Calculations on CuF3 [R-3c] (biaxial ε_∥ = -2.4%, (10-10) plane) with r2SCAN yield an energy difference ΔE with respect to the unstrained lattice of 4.643 meV/atom and an avg. in-plane stress (+ = tension) of -2.686 GPa.
Calculations on InHf4ZnC2 [P-6m2] with PBEsol yield a C33 of 236.1 GPa, a C44 of 53.11 GPa, a polycrystalline Poisson's ratio ν (Hill average) of 0.263, an isotropic aggregate V_P of 4.552 km/s, an aggregate shear-wave velocity V_S of 2.583 km/s and a Debye characteristic temperature from elastic data of 335.2 K.